First-principles data

Mn3Fe8Si5 (Pm-3m) | r2SCAN meta-GGA | modulus of rigidity 150 GPa | Young's modulus (Y) 372 GPa
Cu3TaTe2Se2 (Cmm2) | r2SCAN+rVV10 | modulus of rigidity 26 GPa | Young's modulus (Y) 64 GPa
AgZn2AlS4 (I-42m) | r2SCAN meta-GGA | modulus of rigidity 28 GPa | Young's modulus (Y) 75 GPa
KCuTe2 (P4/nmm) | r2SCAN+rVV10 | modulus of rigidity 14 GPa | Young's modulus (Y) 37 GPa
Co2ZnSi (Fm-3m) | r2SCAN meta-GGA | modulus of rigidity 101 GPa | Young's modulus (Y) 262 GPa
Ba2InBi3 (Pnma) | r2SCAN meta-GGA | modulus of rigidity 11 GPa | Young's modulus (Y) 28 GPa
LiBaP (P63/mmc) | r2SCAN+rVV10 | modulus of rigidity 32 GPa | Young's modulus (Y) 77 GPa
BaV4O9 (P2/c) | r2SCAN+U | modulus of rigidity 53 GPa | Young's modulus (Y) 132 GPa
W3O8 (Cmmm) | r2SCAN meta-GGA | modulus of rigidity 142 GPa | Young's modulus (Y) 367 GPa
RbCO2N6 (P-1) | r2SCAN meta-GGA | modulus of rigidity 7 GPa | Young's modulus (Y) 19 GPa
Ba2Pd3P3 (Immm) | r2SCAN meta-GGA | modulus of rigidity 40 GPa | Young's modulus (Y) 105 GPa
Ho4Se3 (R-3m) | r2SCAN+rVV10 | modulus of rigidity 39 GPa | Young's modulus (Y) 99 GPa